First-principles data

crystal, system, functional, remark, electron affinity [eV]
GeSnS4, nanosheet, GGA-PBE, -, 5.46
Sb2Te3, sheet, r²SCAN, -, 4.09
tin platinum telluride (SnPtTe4), "nanosheet, biaxial strain ε∥ = +2.4%", RPBE, -, 4.80
indium gallium telluride (InGa5Te6), "nanosheet, biaxial strain ε∥ = +1.2%", PBE0@PBE, -, 3.09
SnLaSbTe4, nanosheet, GGA-PBE, doubtful, 5.37
rubidium iodide, nanosheet, HSEsol, -, 1.45
GeSb2SeTe3, "nanosheet, biaxial strain ε∥ = +4%", PBE+D2, doubtful, 4.43
In2SeS, nanosheet, GGA-PBEsol, doubtful, 4.51
vanadium(V) oxide, "nanosheet, biaxial strain ε∥ = -0.75%", PBEsol+U, -, 6.73
Ge2SSe, "nanosheet, biaxial strain ε∥ = +4%", WC, -, 3.69
HfSSe, "nanosheet, biaxial strain ε∥ = +2.4%", GGA-PBE, doubtful, 4.90
AsSbSeTe2, nanosheet, HSE, -, 3.98
gallium(II) selenide, nanosheet, r²SCAN, -, 3.58
bismuth(III) sulfide, nanosheet, r²SCAN+D3(BJ), -, 4.26
Zr2SSe3, nanosheet, PBE0@PBE, -, 4.41
Pb2SSe, "nanosheet, εxx = +4%, other strain components zero, x ∥ shortest lattice vector", GGA-PBEsol, doubtful, 3.44